[optB88-vdW//rev-vdW-DF2] elementary step SiFI* → SiI* + F* at the Co/Si-terminated (100) surface of CoSi (remark: the same calculation in rev-vdW-DF2 missed its lab check): forward barrier Ea,fwd, referenced to the adsorbed reactant = 0.72 eV
[DFT (r2SCAN)] amorphous In-Ga-Zn-O (In:Ga:Zn = 3:1:1), O atom (neighbours Zn at 1.95 Å (which has 4 O), Zn at 1.98 Å (3 O), Zn at 2.03 Å (4 O), Zn at 2.11 Å (4 O); 2.7 Å from the defect) at an O vacancy holding two H (charge +1; as two H on metals; the missing O was bonded to 1 In and 3 Zn; nearest metals Zn at 2.0 Å, Zn at 2.1 Å, In at 2.2 Å, Zn at 2.8 Å and Zn at 3.3 Å) (remark: a learned potential made the glass; the structure isn't a minimum in HSE06; this form is never the stable one in HSE06): integrated s spin density within the atom's PAW sphere = 0.002 electrons, p-electron spin moment of the atom within its PAW sphere = 0.080 electrons
[DFT (r2SCAN)] an O vacancy in a stack of monoclinic HfO2(010) between Mo(110) electrodes with 5.6 more O per nm², 1.7 Å from the electrode's outer plane at interface 2, at a site bonded to 2 Hf + 2 Mo, 9.4×10¹³ per cm² (remark: one site in one model): number of electrons donated to the metal gate by the defect, Bader partitioning = 0.88, d_min(Mo–Mo) across the vacancy = 2.56 angstrom
[B3LYP-D4/C-PCM with no outer waters] aqueous [Au(OH)3(H2O)], square planar, singlet: shortest bond distance r(Au–OH) = 1.955 angstrom, maximum Au–OH bond distance = 1.994 angstrom, Au–OH2 bond length = 2.088 angstrom
[ωB97M-V//r²SCAN+rVV10] amorphous Al2O3 with 7.2 OH per nm², reaction Hacac → acac* + H* (by O-H scission; Hacac = acetylacetone (enol)), 1.11 nm² cell (remark: not checked against measurements; one patch of a glass that a learned potential made; the slab has a lower form): reaction energy from the separated reactants to the adsorbed products, with the surface annealed = -1.20 eV
[CCSD(T)//ωB97X-D3(BJ)] gaseous BMe3(PH3), name: trimethyl(phosphine)boron (remark: not checked against measurements; the ion is at best metastable; a dipole-bound anion wouldn't show in this basis): adiabatic EA with the anion optimized to a complex of weakly interacting fragments = -0.06 eV
[r²SCAN + Boltzmann transport with a constant mean free path] Zr5Sb3Se (P6_3/mcm), at the r2SCAN equilibrium geometry (remark: this method missed its lab check): apparent charge-carrier density from the modulus of the mean Hall constant at 295 K = 3.16 ×10²² cm⁻³, Hall mobility at 295 K divided by the mean free path in nm = 0.989 cm2/V·s
[a collision-limit estimate on ωB97M-V//PBE0-D3(BJ)] gas-phase reaction GaCl2(OAc) → GaCl2 + OAc (remark: not checked against measurements): maximum possible log10 k∞ at 200 °C, k∞ in s⁻¹ = -30.1, maximum possible log10 k∞ at 300 °C, k∞ in s⁻¹ = -21.5, maximum possible log10 k∞ at 400 °C, k∞ in s⁻¹ = -15.4